Formula & Symmetry & Functional & Absorption threshold for vertical transitions at α = 1 μm⁻¹ [eV] & Computed absorption onset relative to the band gap [eV] & Absorption threshold for vertical transitions at α = 10 μm⁻¹ [eV] & Direct contribution to the absorption coefficient at 589 nm [per μm] & η$_{max}$ of an ideal 0.5 μm thick solar cell (direct transitions only) [%] \\
\hline
KV(SO4)2 & R-3 & r2SCAN+U shifted to the HSE06 gap & 3.53 & 0.17 & 5.05 & 0.00 & 0.8 \\
C$_{4}$H$_{8}$Li$_{2}$O$_{8}$ & P$\bar{1}$, triclinic & r2SCAN+rVV10 shifted to the HSE06 gap & 6.48 & 0.03 & 7.28 & 0.00 & 0.0 \\
C$_{17}$H$_{19}$ClN$_{2}$S & Pc, monoclinic & r2SCAN+rVV10 shifted to the HSE06 gap & 5.15 & 0.06 & 5.35 & 0.00 & 0.0 \\
C$_{16}$H$_{14}$CuIN$_{2}$S$_{3}$ & P$\bar{1}$, triclinic & r2SCAN+rVV10 shifted to the HSE06 gap & 3.08 & 0.09 & 3.47 & 0.00 & 3.5 \\
Cs$_{2}$TiBr$_{4}$F$_{2}$ & C2/m, monoclinic & r2SCAN+rVV10 shifted to the HSE06 gap & 3.04 & 0.21 & 3.13 & 0.00 & 4.7 \\
CsLuP$_{2}$O$_{7}$ & P2$_{1}$/c, monoclinic & r2SCAN shifted to the HSE06 gap & 7.86 & 0.90 & 8.58 & 0.00 & 0.0 \\
C17H17ClO4 & P-1 & r2SCAN+rVV10 shifted to the HSE06 gap & 3.29 & 0.00 & 3.52 & 0.00 & 2.2 \\
MgV$_{2}$O$_{5}$ & Cmcm, orthorhombic & r2SCAN+U shifted to the HSE06 gap & 3.94 & 0.11 & 6.13 & 0.00 & 0.1 \\
Cu$_{2}$SiO$_{3}$ & Cmc2$_{1}$, orthorhombic & r2SCAN shifted to the HSE06 gap & 3.76 & 0.79 & 4.95 & 0.00 & 1.2 \\
CaHg$_{4}$F$_{10}$ & I4/m, tetragonal & r2SCAN shifted to the HSE06 gap & 4.25 & 0.73 & 5.03 & 0.00 & 0.1 \\
KSr2NbO5 & Immm & r2SCAN shifted to the HSE06 gap & 4.87 & 0.56 & 5.17 & 0.00 & 0.0 \\
C$_{11}$H$_{13}$N$_{5}$O$_{4}$S & P$\bar{1}$, triclinic & r2SCAN+rVV10 shifted to the HSE06 gap & 4.02 & 0.06 & 4.29 & 0.00 & 0.0 \\
Na$_{4}$TlIn$_{3}$O$_{8}$ & R$\bar{3}$m, rhombohedral & r2SCAN shifted to the HSE06 gap & 3.48 & 0.65 & 3.98 & 0.00 & 1.7 \\
CsBiCo$_{2}$Cl$_{8}$ & R$\bar{3}$, rhombohedral & r2SCAN+U+rVV10 shifted to the HSE06 gap & 4.12 & 0.04 & 4.39 & 0.00 & 0.0 \\
Mg$_{30}$ZnNiO$_{32}$ & P4/mmm, tetragonal & r2SCAN+U shifted to the HSE06 gap & 5.60 & 0.35 & 6.61 & 0.00 & 0.0 \\
SrNiCoF6 & P-31c & r2SCAN+U shifted to the HSE06 gap & 5.60 & 0.40 & 8.35 & 0.00 & 0.0 \\
Rb$_{2}$KNbOF$_{5}$ & I4mm, tetragonal & r2SCAN shifted to the HSE06 gap & 6.87 & 3.99 & 7.60 & 0.00 & 0.4 \\
AgMg4(AsO4)3 & I-42d & r2SCAN shifted to the HSE06 gap & 5.04 & 1.11 & 6.08 & 0.00 & 0.0 \\
C22H22N4 & P-1 & r2SCAN+rVV10 shifted to the HSE06 gap & 4.35 & 0.09 & 4.58 & 0.00 & 0.0 \\
LiPbPuCl6 & P-31c & r2SCAN+rVV10 shifted to the HSE06 gap & 3.83 & 0.30 & 5.62 & 0.00 & 0.3 \\
HgRe2O8 & P-3 & r2SCAN+rVV10 shifted to the HSE06 gap & 4.59 & 0.18 & 5.04 & 0.00 & 0.0 \\
γ-Li$_{3}$PS$_{4}$ & - & r2SCAN shifted to the HSE06 gap & 4.23 & 0.30 & 5.11 & 0.00 & 0.0 \\
BaInGaF$_{6}$ & P3m1, trigonal & r2SCAN shifted to the HSE06 gap & 5.13 & 0.32 & 5.16 & 0.00 & 0.0 \\
AgFeBrCl$_{3}$ & P1, triclinic & r2SCAN+U+rVV10 shifted to the HSE06 gap & 2.97 & 0.16 & 3.00 & 0.00 & 4.7 \\